Computed values

Within rVV10, AsScSeTe₂ (R3̄m) is found to have a bulk modulus B0 of 35 GPa.
Ta₂Zr₂C₃Si (Imm2) was studied in PBEsol, where its bulk modulus B0 equals 226 GPa.